| formula | space group | system | method | result |
|---|---|---|---|---|
| Cd4SnSe4Te | No. 160 | +2.4% (0001) biaxial strain, out-of-plane dimension fixed | PET-MAD-S 1.6 (machine-learned potential) | strain-induced change in total energy 11.05 meV per atom; mean biaxial stress (tension positive) 2.840 GPa |
| Zn3Pd2 | No. 164 | +1% (0001) biaxial strain | SevenNet-0 (machine-learned potential) | strain-induced change in total energy 1.588 meV per atom; mean biaxial stress (tension positive) 1.538 GPa |
| Sc5Ge3 | No. 193 | +2.4% axial strain in the [1-100] direction | PET-OMAD-S (machine-learned potential) | strain-induced change in total energy 5.753 meV per atom; applied uniaxial stress (σ > 0 for tension) 3.875 GPa |
| Fe5Co2 | C2/m | -1.5% uniaxial strain along [010] | EAM (force field) | strain-induced change in total energy 0.764 meV per atom; applied uniaxial stress (σ > 0 for tension) -1.404 GPa |